Relaxed structures from a DFT study of Ba on Hf's site next to Ta on Hf's site in HfO2 (P21/c)

They can include metastable forms and reference structures, such as a clean host or a free molecule. Learned potentials proposed many of the starting structures, and made any amorphous part.

A periodic cell (BaHf46O96Ta, charge -3, net moment 2 μB), relaxed in HSE06:
144
Lattice="-4.2489 10.3633 -5.2169 4.2489 10.3633 5.2169 11.0918 -5.1816 -5.2374" pbc="T T T"
Ba 7.854 5.22 -8.977
O 6.014 6.611 -7.812
O 6.706 9.052 -7.752
O 6.42 3.642 -7.64
O 8.455 0.833 -7.039
O 3.308 5.994 -7.013
O 8.474 11.263 -7.043
Hf 5.108 10.119 -6.777
Hf 5.076 4.969 -6.746
O 8.63 6.096 -6.74
Hf 7.312 2.355 -6.301
Hf 7.338 7.497 -6.307
Hf 2.206 7.551 -6.325
O 9.027 3.402 -6.077
O 3.935 8.603 -6.063
O 8.987 -1.693 -6.032
O 3.892 3.454 -6.01
O -1.224 8.646 -6.01
O 9.013 8.697 -6.005
O 10.742 -3.817 -5.516
O 10.849 1.269 -5.354
O 0.66 6.401 -5.353
O 5.704 11.607 -5.357
O 5.727 1.245 -5.333
O 5.728 6.409 -5.282
O 10.87 6.504 -5.251
O 0.612 11.609 -5.326
O 10.842 11.553 -5.348
O 1.143 9.088 -5.162
O 6.217 3.92 -5.085
O 6.213 9.112 -5.129
O 8.037 1.716 -4.396
O 2.929 6.929 -4.412
O 2.917 12.091 -4.424
O 7.996 12.067 -4.445
O 7.98 6.991 -4.31
Hf 9.748 2.842 -4.197
Hf 4.664 7.99 -4.152
Hf 4.635 13.146 -4.151
Hf 9.688 13.129 -4.167
Hf -0.442 13.212 -4.151
Hf 9.805 -2.415 -4.146
Hf 4.664 2.809 -4.137
Hf -0.385 7.937 -4.143
Hf 9.758 7.982 -4.138
Hf 6.884 0.199 -3.697
Hf 11.989 0.232 -3.72
Hf 1.782 5.39 -3.696
Hf 6.863 5.404 -3.698
Hf 11.959 5.414 -3.718
Hf 1.728 10.552 -3.669
Hf 6.858 10.554 -3.713
Hf 11.981 10.569 -3.729
Hf 6.861 15.753 -3.713
O 3.516 4.353 -3.456
O 3.547 9.549 -3.473
O 8.602 -0.886 -3.434
O 8.572 4.33 -3.432
O -1.116 9.533 -3.362
O 8.586 9.516 -3.417
O 3.49 14.684 -3.439
O 8.557 14.683 -3.445
O 10.401 1.343 -2.759
O 10.396 11.6 -2.774
O 5.308 1.325 -2.72
O 0.192 6.488 -2.722
O 5.303 6.537 -2.709
O 10.374 6.506 -2.707
O 5.326 11.699 -2.744
O 0.227 11.766 -2.691
O 5.29 16.882 -2.738
O 5.793 -1.347 -2.52
O 5.792 3.839 -2.502
O 0.682 3.859 -2.511
O 10.863 3.857 -2.532
O 1.019 8.975 -2.492
O 5.81 9.023 -2.51
O 10.897 8.997 -2.52
O 0.695 14.248 -2.48
O 5.78 14.195 -2.509
O 12.696 6.071 -1.854
O 2.486 0.845 -1.772
O 7.608 0.83 -1.803
O 2.514 6.042 -1.812
O 7.577 6.011 -1.763
O 7.614 11.225 -1.805
O 2.558 11.26 -1.833
O 2.516 16.392 -1.791
Hf 4.229 10.152 -1.553
Hf 4.218 -0.225 -1.518
Hf -0.902 4.966 -1.517
Hf 4.252 4.99 -1.536
Hf 9.317 4.966 -1.535
Ta -0.735 10.145 -1.491
Hf 9.341 10.15 -1.55
Hf -0.902 15.325 -1.52
Hf 4.228 15.311 -1.536
Hf 1.344 2.411 -1.091
Hf 6.438 2.354 -1.09
Hf 11.502 2.378 -1.131
Hf 1.342 7.564 -1.083
Hf 6.442 7.564 -1.085
Hf 11.552 7.56 -1.09
Hf 1.319 12.718 -1.075
Hf 6.45 12.736 -1.093
Hf 1.302 17.918 -1.102
O 3.125 3.473 -0.907
O 8.16 3.422 -0.841
O 13.096 3.54 -0.817
O 3.112 8.629 -0.807
O 8.171 8.622 -0.824
O 3.061 13.815 -0.816
O 4.883 6.445 -0.1
O 9.974 6.436 -0.117
O 4.895 11.614 -0.142
O 0.028 19.251 -0.125
O 5.399 3.948 0.099
O 10.422 3.926 0.099
O 0.229 3.971 0.087
O 0.305 9.086 0.135
O 5.396 9.116 0.092
O 10.465 9.108 0.097
O 0.266 14.271 0.12
O 5.37 14.276 0.108
O 2.068 2.047 0.768
O 2.088 6.922 0.814
O 7.176 6.925 0.822
O 12.28 6.907 0.8
O 2.118 12.049 0.787
O 7.185 12.096 0.819
O 2.037 17.324 0.834
Hf 3.804 8.003 1.075
Hf 8.905 7.988 1.075
Hf 3.8 13.164 1.073
Hf 6.01 5.399 1.535
Hf 6.009 10.577 1.514
O 2.676 4.418 1.774
O 2.603 9.492 1.797
O 7.745 9.505 1.8
O 2.623 14.67 1.794
O 4.462 11.693 2.436
O 4.46 6.546 2.503
O 4.949 9.047 2.663
Hf 3.32 10.146 3.664

A periodic cell (BaHf46O96Ta, charge -2, net moment 1 μB), relaxed in HSE06:
144
Lattice="-4.2489 10.3633 -5.2169 4.2489 10.3633 5.2169 11.0918 -5.1816 -5.2374" pbc="T T T"
Ba 7.837 5.22 -9.009
O 6.026 6.613 -7.813
O 6.704 9.052 -7.747
O 6.426 3.65 -7.644
O 8.464 0.859 -7.038
O 3.308 6.001 -7.013
O 8.473 11.252 -7.034
Hf 5.102 10.119 -6.771
Hf 5.073 4.971 -6.747
O 8.614 6.058 -6.736
Hf 7.288 2.352 -6.308
Hf 7.318 7.508 -6.307
Hf 2.205 7.554 -6.323
O 9.038 3.447 -6.079
O 3.929 8.607 -6.054
O 8.984 -1.683 -6.036
O 3.893 3.456 -6.011
O -1.234 8.668 -5.98
O 9.018 8.675 -6.026
O 10.736 -3.811 -5.522
O 10.85 1.279 -5.351
O 5.731 1.25 -5.337
O 0.644 6.42 -5.343
O 5.724 6.41 -5.282
O 10.862 6.447 -5.31
O 10.857 11.545 -5.342
O 0.612 11.611 -5.319
O 5.703 11.6 -5.349
O 6.221 3.92 -5.089
O 1.136 9.09 -5.144
O 6.217 9.1 -5.13
O 8.037 1.729 -4.405
O 2.922 6.927 -4.408
O 2.914 12.092 -4.415
O 7.998 12.063 -4.441
O 7.985 6.982 -4.329
Hf 9.755 2.808 -4.164
Hf 9.683 13.131 -4.167
Hf -0.443 13.208 -4.154
Hf 9.801 -2.411 -4.149
Hf 4.66 2.811 -4.136
Hf -0.379 7.937 -4.138
Hf 4.659 7.985 -4.145
Hf 9.753 7.987 -4.147
Hf 4.636 13.15 -4.149
Hf 6.883 0.201 -3.695
Hf 11.995 0.224 -3.714
Hf 1.782 5.385 -3.696
Hf 6.866 5.401 -3.7
Hf 11.967 5.416 -3.719
Hf 1.735 10.554 -3.666
Hf 6.853 10.552 -3.711
Hf 11.981 10.573 -3.724
Hf 6.861 15.756 -3.717
O 3.515 4.352 -3.451
O 3.533 9.539 -3.458
O 8.601 -0.88 -3.433
O 8.591 4.335 -3.45
O 8.588 9.507 -3.424
O 3.489 14.686 -3.435
O 8.559 14.688 -3.446
O -1.097 9.598 -3.332
O 10.401 1.334 -2.752
O 10.398 11.607 -2.766
O 5.307 1.327 -2.72
O 0.2 6.498 -2.72
O 5.305 6.534 -2.708
O 10.384 6.511 -2.732
O 0.222 11.746 -2.681
O 5.319 11.697 -2.74
O 5.289 16.884 -2.737
O 5.792 -1.341 -2.513
O 5.798 3.84 -2.504
O 10.87 3.845 -2.538
O 0.678 3.862 -2.511
O 0.972 8.977 -2.461
O 5.805 9.023 -2.511
O 10.899 9.008 -2.521
O 0.694 14.24 -2.484
O 5.781 14.196 -2.511
O 12.689 6.068 -1.851
O 2.483 0.85 -1.771
O 7.609 0.837 -1.805
O 2.514 6.04 -1.805
O 7.586 6.014 -1.772
O 2.54 11.248 -1.811
O 7.612 11.224 -1.811
O 2.514 16.397 -1.782
Hf 4.215 -0.218 -1.516
Hf -0.903 4.971 -1.517
Hf 4.259 4.986 -1.533
Hf 9.321 4.966 -1.541
Ta -0.82 10.136 -1.491
Hf 9.337 10.148 -1.549
Hf 4.23 10.153 -1.545
Hf -0.9 15.325 -1.522
Hf 4.23 15.317 -1.538
Hf 1.343 2.417 -1.091
Hf 6.439 2.358 -1.088
Hf 11.505 2.374 -1.122
Hf 1.361 7.549 -1.078
Hf 6.443 7.562 -1.086
Hf 11.551 7.566 -1.093
Hf 1.327 12.734 -1.083
Hf 6.449 12.737 -1.094
Hf 1.303 17.924 -1.099
O 3.127 3.469 -0.905
O 8.163 3.425 -0.844
O 13.093 3.538 -0.819
O 3.105 8.627 -0.803
O 8.168 8.625 -0.822
O 3.064 13.814 -0.821
O 4.879 6.448 -0.097
O 9.975 6.438 -0.127
O 4.889 11.621 -0.139
O 0.018 19.248 -0.134
O 10.424 3.926 0.096
O 0.226 3.978 0.088
O 5.4 3.951 0.098
O 0.222 9.127 0.107
O 5.391 9.12 0.09
O 10.462 9.113 0.099
O 0.261 14.258 0.12
O 5.367 14.286 0.106
O 2.059 2.056 0.778
O 2.071 6.944 0.828
O 7.176 6.923 0.819
O 12.279 6.913 0.798
O 2.089 12.078 0.798
O 7.185 12.094 0.815
O 2.033 17.364 0.863
Hf 3.809 8.002 1.08
Hf 8.902 7.99 1.076
Hf 3.797 13.168 1.075
Hf 6.011 5.401 1.535
Hf 6.007 10.581 1.515
O 2.684 4.428 1.767
O 2.599 9.499 1.787
O 7.739 9.499 1.81
O 2.626 14.688 1.789
O 4.456 11.696 2.434
O 4.459 6.545 2.507
O 4.945 9.047 2.662
Hf 3.314 10.149 3.659

A periodic cell (BaHf46O96Ta, charge +2, net moment 1 μB), relaxed in HSE06:
144
Lattice="-4.2489 10.3633 -5.2169 4.2489 10.3633 5.2169 11.0918 -5.1816 -5.2374" pbc="T T T"
O 6.106 6.555 -7.865
O 6.516 3.672 -7.668
O 6.706 9.045 -7.744
O 8.495 11.257 -7.067
O 8.474 0.865 -7.044
O 3.358 6.023 -7.042
Hf 5.119 4.973 -6.764
O 8.538 6.055 -6.822
Hf 5.086 10.107 -6.775
Hf 2.25 7.551 -6.354
Hf 7.284 2.337 -6.28
Hf 7.274 7.534 -6.318
O 9.03 -1.711 -6.053
O 3.908 3.469 -6.002
O 9.011 3.456 -6.031
O 3.925 8.616 -6.042
O 9.014 8.656 -6.027
O -1.376 8.768 -5.917
O 10.881 -3.844 -5.469
O 0.667 6.359 -5.408
O 5.71 11.602 -5.365
O 10.937 14.069 -5.374
O 5.734 1.236 -5.32
O 10.848 1.251 -5.344
O 5.726 6.424 -5.294
O 10.902 6.493 -5.259
O 10.823 11.545 -5.342
O 0.595 11.66 -5.318
O 6.235 3.918 -5.089
O 1.07 9.064 -5.137
O 6.202 9.098 -5.125
O 8.003 12.051 -4.469
O 8.045 1.709 -4.389
O 2.914 6.905 -4.426
O 8.017 6.947 -4.366
Hf -0.442 7.677 -4.412
O 2.934 12.105 -4.446
O -2.05 12.363 -4.402
Hf 4.668 13.165 -4.165
Hf 9.832 -2.452 -4.139
Hf 4.669 2.801 -4.144
Hf 9.746 2.796 -4.119
Hf 4.642 7.98 -4.137
Hf 9.733 8.005 -4.118
Ta -0.443 13.25 -4.134
Hf 9.664 13.086 -4.037
Ba -2.981 10.23 -3.853
Hf 1.761 10.646 -3.756
Hf 6.89 0.177 -3.693
Hf 11.973 0.201 -3.722
Hf 1.817 5.359 -3.689
Hf 6.874 5.405 -3.7
Hf 11.998 5.421 -3.677
Hf 6.839 10.547 -3.703
Hf 11.951 10.543 -3.704
Hf 6.885 15.758 -3.718
O 3.471 14.678 -3.451
O 8.611 -0.913 -3.43
O 3.5 4.304 -3.397
O 8.627 4.353 -3.45
O 3.435 9.502 -3.446
O 8.569 9.497 -3.405
O 8.549 14.633 -3.409
O -0.587 9.25 -3.054
O 0.252 6.59 -2.75
O 5.289 11.687 -2.755
O 0.15 11.816 -2.76
O 5.307 1.319 -2.712
O 10.413 1.316 -2.741
O 5.3 6.526 -2.715
O 10.41 6.524 -2.709
O 10.386 11.607 -2.729
O 5.307 16.871 -2.746
O 5.786 -1.345 -2.509
O 5.807 3.848 -2.49
O 10.906 3.833 -2.486
O 0.683 3.875 -2.505
O 5.756 9.033 -2.514
O 10.9 9.027 -2.513
O 0.668 14.242 -2.51
O 5.784 14.186 -2.534
O 0.699 9.233 -2.39
O 2.466 11.255 -1.854
O 7.609 0.832 -1.803
O 2.496 0.886 -1.785
O 2.514 6.026 -1.79
O 7.595 6.033 -1.784
O 12.727 6.083 -1.838
O 7.615 11.242 -1.834
O 2.517 16.444 -1.778
Hf 4.197 10.173 -1.556
Hf 4.24 15.281 -1.598
Hf 4.216 -0.201 -1.537
Hf -0.917 4.959 -1.521
Hf 4.275 4.995 -1.529
Hf 9.336 4.984 -1.532
Hf 9.318 10.142 -1.523
Hf -0.912 15.311 -1.496
Hf -0.933 10.246 -1.225
Hf 1.213 17.898 -1.156
Hf 11.479 2.319 -1.128
Hf 1.363 2.442 -1.104
Hf 6.46 2.371 -1.122
Hf 6.441 7.568 -1.095
Hf 11.55 7.578 -1.078
Hf 6.462 12.742 -1.096
Hf 1.344 12.775 -1.084
Hf 1.348 7.491 -1.04
O 8.176 3.44 -0.848
O 3.147 3.475 -0.802
O 13.174 3.593 -0.838
O 8.144 8.646 -0.798
O 2.993 8.668 -0.826
O 3.055 13.825 -0.839
O 4.88 6.448 -0.107
O 9.988 6.438 -0.115
O 4.879 11.629 -0.149
O 0.271 3.944 0.102
O 5.352 3.923 0.147
O 10.475 3.912 0.088
O 5.332 9.12 0.077
O 10.468 9.093 0.101
O 0.251 14.266 0.117
O 5.371 14.282 0.092
O 0.228 9.108 0.188
O 2.082 6.886 0.788
O 7.172 6.922 0.809
O 12.327 6.878 0.773
O 2.106 12.089 0.79
O 7.2 12.072 0.793
O 1.925 17.407 0.848
Hf 3.791 8.017 1.061
Hf 8.904 7.977 1.079
Hf 3.807 13.184 1.054
Hf 6.016 5.426 1.525
Hf 6.022 10.58 1.494
O 2.7 4.35 1.753
O 2.616 9.512 1.786
O 7.718 9.471 1.84
O 2.654 14.748 1.752
O 4.476 11.722 2.434
O 4.428 6.539 2.486
O 4.939 9.053 2.672
Hf 3.378 10.276 3.614

A periodic cell (BaHf46O96Ta, charge +1), relaxed in HSE06:
144
Lattice="-4.2489 10.3633 -5.2169 4.2489 10.3633 5.2169 11.0918 -5.1816 -5.2374" pbc="T T T"
O 6.115 6.562 -7.856
O 6.518 3.684 -7.69
O 6.704 9.046 -7.745
O 8.482 11.233 -7.072
O 8.472 0.867 -7.049
O 3.357 6.022 -7.045
Hf 5.123 4.967 -6.783
Hf 5.098 10.132 -6.776
O 8.533 6.052 -6.747
Hf 2.26 7.553 -6.363
Hf 7.272 2.345 -6.308
Hf 7.266 7.545 -6.307
O 9.023 -1.707 -6.048
O 9.013 3.448 -6.047
O 3.902 3.467 -6.012
O 3.932 8.624 -6.049
O 9.018 8.651 -6.032
O -1.333 8.745 -5.936
O 10.858 -3.863 -5.455
O 10.844 1.252 -5.351
O 0.681 6.354 -5.415
O 10.831 11.548 -5.36
O 5.703 11.613 -5.357
O 5.728 1.246 -5.336
O 5.717 6.427 -5.296
O 10.904 6.493 -5.25
O 0.585 11.659 -5.322
O 6.229 3.922 -5.104
O 1.09 9.072 -5.141
O 6.203 9.108 -5.127
O 2.923 12.105 -4.453
O 8.005 12.056 -4.452
O 8.032 1.717 -4.4
O 2.913 6.911 -4.428
Hf -0.423 7.674 -4.418
O -2.067 12.391 -4.401
O 7.991 6.98 -4.335
Hf 4.665 2.8 -4.155
Hf 9.692 13.145 -4.155
Hf 4.666 13.159 -4.174
Hf 9.832 -2.458 -4.14
Hf 9.736 2.798 -4.121
Hf 4.642 7.986 -4.141
Hf 9.729 8.008 -4.118
Ta -0.45 13.256 -4.145
Ba -2.927 10.254 -3.813
Hf 1.756 10.647 -3.759
Hf 6.896 0.18 -3.704
Hf 11.962 0.204 -3.719
Hf 1.817 5.355 -3.695
Hf 6.863 5.411 -3.708
Hf 12.002 5.417 -3.656
Hf 11.945 10.549 -3.709
Hf 6.843 10.568 -3.712
Hf 6.881 15.757 -3.727
O 8.607 4.361 -3.467
O 3.468 14.671 -3.455
O 8.615 -0.901 -3.435
O 3.503 4.31 -3.407
O 3.433 9.506 -3.448
O 8.574 9.512 -3.417
O 8.561 14.662 -3.431
O -0.566 9.236 -3.044
O 10.411 1.322 -2.755
O 0.257 6.582 -2.755
O 10.389 11.621 -2.756
O 0.133 11.807 -2.761
O 5.305 16.874 -2.754
O 5.306 1.319 -2.723
O 5.288 6.53 -2.718
O 10.402 6.527 -2.711
O 5.281 11.69 -2.749
O 5.788 -1.344 -2.519
O 5.8 3.848 -2.5
O 10.863 3.845 -2.504
O 0.683 3.87 -2.503
O 5.749 9.034 -2.517
O 10.898 9.025 -2.519
O 0.666 14.233 -2.518
O 5.784 14.185 -2.534
O 0.722 9.224 -2.386
O 2.463 11.26 -1.859
O 7.605 0.835 -1.808
O 2.494 0.875 -1.776
O 2.515 6.026 -1.794
O 7.578 6.027 -1.784
O 12.726 6.078 -1.826
O 7.597 11.229 -1.821
O 2.525 16.433 -1.793
Hf 4.196 10.173 -1.558
Hf 4.234 15.276 -1.601
Hf 4.221 -0.203 -1.547
Hf -0.924 4.954 -1.523
Hf 4.27 4.991 -1.531
Hf 9.323 4.985 -1.537
Hf 9.32 10.157 -1.541
Hf -0.916 15.317 -1.506
Hf -0.925 10.244 -1.215
Hf 1.331 2.417 -1.107
Hf 6.452 2.371 -1.129
Hf 11.527 2.375 -1.118
Hf 6.439 7.573 -1.101
Hf 11.553 7.573 -1.085
Hf 6.456 12.74 -1.095
Hf 1.341 12.776 -1.081
Hf 1.22 17.917 -1.146
Hf 1.346 7.486 -1.04
O 8.157 3.44 -0.859
O 3.14 3.466 -0.816
O 13.123 3.529 -0.816
O 8.149 8.644 -0.814
O 2.986 8.674 -0.822
O 3.052 13.821 -0.833
O 4.878 6.448 -0.111
O 9.983 6.446 -0.124
O 4.872 11.624 -0.144
O 0.043 19.272 -0.094
O 0.262 3.939 0.099
O 5.346 3.925 0.139
O 10.432 3.93 0.091
O 5.327 9.12 0.074
O 10.465 9.105 0.093
O 0.251 14.268 0.113
O 5.365 14.275 0.098
O 0.226 9.106 0.188
O 2.08 6.88 0.783
O 7.171 6.927 0.803
O 12.311 6.896 0.781
O 2.108 12.075 0.787
O 7.189 12.078 0.802
O 1.973 17.356 0.83
Hf 3.79 8.011 1.062
Hf 8.905 7.984 1.069
Hf 3.804 13.168 1.071
Hf 6.019 5.43 1.526
Hf 6.001 10.583 1.507
O 2.705 4.36 1.741
O 2.598 9.479 1.815
O 7.714 9.477 1.831
O 2.642 14.723 1.767
O 4.432 6.536 2.483
O 4.464 11.71 2.451
O 4.928 9.042 2.658
Hf 3.337 10.151 3.693

A periodic cell (BaHf46O96Ta, net moment 1 μB), relaxed in HSE06:
144
Lattice="-4.2489 10.3633 -5.2169 4.2489 10.3633 5.2169 11.0918 -5.1816 -5.2374" pbc="T T T"
Ba 8 5.153 -9.031
O 6.088 6.573 -7.842
O 6.48 3.664 -7.665
O 6.712 9.041 -7.744
O 8.487 11.232 -7.064
O 8.476 0.861 -7.045
O 3.34 6.011 -7.03
Hf 5.103 4.963 -6.763
O 8.576 6.051 -6.753
Hf 5.105 10.119 -6.769
Hf 7.279 2.339 -6.304
Hf 7.296 7.521 -6.305
Hf 2.236 7.551 -6.344
O 9.015 -1.699 -6.036
O 9.027 3.429 -6.05
O 3.902 3.461 -6.005
O 3.934 8.613 -6.048
O -1.28 8.686 -5.991
O 9.027 8.653 -6.031
O 10.825 -3.837 -5.482
O 0.663 6.393 -5.378
O 5.707 11.602 -5.351
O 5.73 1.242 -5.333
O 10.856 1.25 -5.343
O 5.728 6.416 -5.291
O 10.92 6.463 -5.29
O 10.842 11.54 -5.349
O 0.582 11.653 -5.315
O 6.23 3.916 -5.091
O 1.117 9.085 -5.144
O 6.214 9.1 -5.126
O 8.01 12.048 -4.45
O 8.037 1.709 -4.399
O 2.922 6.914 -4.417
O 2.916 12.083 -4.436
O -2.051 12.396 -4.408
O 8 6.971 -4.333
Hf -0.418 7.797 -4.294
Hf 4.65 13.147 -4.157
Hf 9.691 13.133 -4.158
Hf 9.818 -2.44 -4.139
Hf 4.666 2.802 -4.141
Hf 9.743 2.796 -4.126
Hf 4.65 7.988 -4.14
Hf 9.747 7.991 -4.132
Ta -0.434 13.249 -4.142
Hf 6.892 0.182 -3.697
Hf 11.976 0.21 -3.719
Hf 1.804 5.373 -3.696
Hf 6.868 5.403 -3.7
Hf 11.996 5.415 -3.678
Hf 1.723 10.6 -3.715
Hf 6.853 10.555 -3.709
Hf 11.966 10.553 -3.713
Hf 6.875 15.75 -3.72
O 8.614 -0.899 -3.429
O 3.504 4.321 -3.416
O 8.597 4.338 -3.448
O 3.47 9.517 -3.448
O 8.587 9.5 -3.421
O 3.478 14.671 -3.441
O 8.562 14.665 -3.433
O -0.897 9.448 -3.254
O 10.415 1.318 -2.751
O 10.4 11.61 -2.758
O 0.191 11.846 -2.756
O 5.312 1.318 -2.717
O 5.298 6.529 -2.714
O 10.402 6.513 -2.723
O 0.236 6.557 -2.73
O 5.303 11.688 -2.743
O 5.302 16.875 -2.746
O 5.793 -1.347 -2.516
O 5.798 3.842 -2.489
O 10.865 3.839 -2.504
O 0.691 3.866 -2.499
O 5.775 9.028 -2.515
O 10.907 9.011 -2.521
O 0.675 14.249 -2.511
O 5.785 14.187 -2.519
O 0.896 9.164 -2.321
O 7.613 0.832 -1.805
O 2.492 0.863 -1.766
O 2.519 6.031 -1.798
O 7.585 6.02 -1.776
O 12.722 6.073 -1.835
O 7.611 11.225 -1.817
O 2.503 11.269 -1.837
O 2.519 16.407 -1.796
Hf 4.209 10.166 -1.555
Hf 4.242 15.301 -1.568
Hf 4.219 -0.212 -1.534
Hf -0.911 4.959 -1.516
Hf 4.267 4.993 -1.534
Hf 9.325 4.97 -1.531
Hf 9.333 10.147 -1.545
Hf -0.902 15.321 -1.504
Hf -0.864 10.171 -1.321
Hf 1.338 2.417 -1.109
Hf 6.452 2.353 -1.108
Hf 11.522 2.369 -1.115
Hf 6.447 7.569 -1.095
Hf 11.558 7.565 -1.087
Hf 6.458 12.737 -1.093
Hf 1.351 12.771 -1.082
Hf 1.259 17.913 -1.133
Hf 1.357 7.512 -1.048
O 8.153 3.434 -0.842
O 3.148 3.464 -0.827
O 13.111 3.531 -0.813
O 3.05 8.646 -0.807
O 8.164 8.632 -0.818
O 3.064 13.828 -0.819
O 4.89 6.441 -0.105
O 9.987 6.439 -0.125
O 4.884 11.623 -0.141
O 0.034 19.252 -0.114
O 0.265 3.941 0.102
O 5.351 3.918 0.144
O 10.427 3.919 0.101
O 5.361 9.119 0.082
O 10.472 9.103 0.094
O 0.262 14.262 0.115
O 5.373 14.284 0.104
O 0.232 9.093 0.187
O 2.09 6.891 0.802
O 7.179 6.929 0.812
O 12.306 6.894 0.788
O 2.111 12.077 0.797
O 7.19 12.086 0.811
O 2.007 17.34 0.825
Hf 3.807 8.005 1.071
Hf 8.91 7.986 1.073
Hf 3.809 13.168 1.075
Hf 6.028 5.421 1.534
Hf 6.009 10.579 1.508
O 2.716 4.361 1.741
O 2.604 9.481 1.809
O 7.736 9.496 1.815
O 2.645 14.706 1.784
O 4.471 11.707 2.448
O 4.444 6.538 2.494
O 4.941 9.043 2.659
Hf 3.333 10.143 3.679

A periodic cell (BaHf46O96Ta, charge -1), relaxed in HSE06:
144
Lattice="-4.2489 10.3633 -5.2169 4.2489 10.3633 5.2169 11.0918 -5.1816 -5.2374" pbc="T T T"
Ba 7.818 5.24 -9.011
O 6.014 6.628 -7.807
O 6.714 9.059 -7.747
O 6.435 3.654 -7.639
O 8.493 11.236 -7.061
O 8.474 0.86 -7.041
O 3.312 6.005 -7.017
Hf 5.102 10.122 -6.766
Hf 5.074 4.971 -6.743
O 8.568 6.063 -6.747
Hf 7.279 2.341 -6.305
Hf 7.298 7.529 -6.298
Hf 2.21 7.554 -6.326
O 9.026 3.422 -6.065
O 8.998 -1.679 -6.03
O 3.892 3.465 -6
O 3.93 8.613 -6.046
O -1.224 8.651 -6.012
O 9.028 8.666 -6.033
O 10.777 -3.793 -5.524
O 0.658 6.417 -5.354
O 5.709 11.604 -5.353
O 5.727 1.245 -5.332
O 10.862 1.263 -5.343
O 5.728 6.414 -5.276
O 10.914 6.452 -5.326
O 10.849 11.542 -5.342
O 0.582 11.659 -5.309
O 6.222 3.918 -5.079
O 1.131 9.112 -5.141
O 6.216 9.104 -5.126
O 8.01 12.054 -4.452
O 8.039 1.715 -4.4
O 2.928 6.925 -4.406
O 2.916 12.083 -4.421
O -2.051 12.393 -4.416
O 7.994 6.983 -4.325
Hf 9.755 2.803 -4.155
Hf -0.399 7.939 -4.151
Hf 9.69 13.13 -4.163
Hf 4.643 13.15 -4.151
Hf 9.793 -2.403 -4.143
Hf 4.661 2.81 -4.131
Hf 4.657 7.988 -4.14
Hf 9.758 7.987 -4.148
Ta -0.431 13.231 -4.149
Hf 6.881 0.197 -3.695
Hf 11.989 0.227 -3.726
Hf 1.783 5.392 -3.702
Hf 6.872 5.403 -3.696
Hf 11.982 5.412 -3.713
Hf 1.736 10.557 -3.678
Hf 6.858 10.556 -3.709
Hf 11.989 10.571 -3.722
Hf 6.868 15.754 -3.721
O 3.518 9.538 -3.452
O 8.604 -0.881 -3.425
O 3.501 4.331 -3.421
O 8.596 4.333 -3.449
O 8.594 9.504 -3.428
O 3.487 14.679 -3.437
O 8.565 14.684 -3.443
O -1.162 9.528 -3.346
O 10.416 1.327 -2.755
O 10.407 11.608 -2.763
O 0.204 11.817 -2.757
O 5.311 1.328 -2.713
O 0.213 6.51 -2.72
O 5.304 6.533 -2.705
O 10.397 6.506 -2.742
O 5.315 11.694 -2.741
O 5.294 16.882 -2.745
O 5.794 -1.342 -2.511
O 5.796 3.847 -2.481
O 10.873 3.841 -2.527
O 0.695 3.857 -2.502
O 5.799 9.027 -2.511
O 10.905 9.004 -2.527
O 0.673 14.229 -2.516
O 5.786 14.195 -2.514
O 0.94 9.025 -2.418
O 12.71 6.071 -1.852
O 7.612 0.839 -1.802
O 2.486 0.86 -1.763
O 2.519 6.035 -1.804
O 7.592 6.017 -1.772
O 2.508 11.243 -1.809
O 7.619 11.23 -1.817
O 2.512 16.384 -1.791
Hf 9.341 10.146 -1.552
Hf 4.212 -0.214 -1.518
Hf -0.898 4.972 -1.517
Hf 4.257 4.999 -1.535
Hf 9.329 4.966 -1.539
Hf -0.861 10.138 -1.452
Hf 4.227 10.157 -1.545
Hf -0.889 15.327 -1.508
Hf 4.246 15.322 -1.542
Hf 1.334 2.418 -1.114
Hf 6.448 2.352 -1.092
Hf 11.519 2.369 -1.124
Hf 1.371 7.556 -1.078
Hf 6.452 7.567 -1.09
Hf 11.56 7.565 -1.098
Hf 6.454 12.738 -1.093
Hf 1.349 12.757 -1.083
Hf 1.306 17.919 -1.103
O 8.153 3.437 -0.836
O 3.149 3.46 -0.832
O 13.105 3.534 -0.821
O 3.113 8.62 -0.804
O 8.173 8.629 -0.822
O 3.07 13.822 -0.821
O 4.899 6.435 -0.099
O 9.986 6.44 -0.132
O 4.889 11.621 -0.142
O 0.029 19.245 -0.131
O 5.35 3.917 0.147
O 10.429 3.92 0.095
O 0.264 3.954 0.098
O 0.241 9.1 0.135
O 5.393 9.119 0.088
O 10.473 9.11 0.096
O 0.272 14.265 0.108
O 5.371 14.286 0.107
O 2.097 6.911 0.817
O 7.184 6.931 0.819
O 12.292 6.906 0.789
O 2.105 12.079 0.798
O 7.188 12.092 0.813
O 2.041 17.332 0.833
Hf 3.82 7.997 1.079
Hf 8.913 7.994 1.075
Hf 3.806 13.168 1.074
Hf 6.032 5.416 1.538
Hf 6.015 10.577 1.508
O 2.722 4.361 1.735
O 2.609 9.489 1.791
O 7.748 9.51 1.808
O 2.64 14.687 1.794
O 4.472 11.702 2.437
O 4.459 6.534 2.505
O 4.952 9.044 2.659
Hf 3.325 10.142 3.658
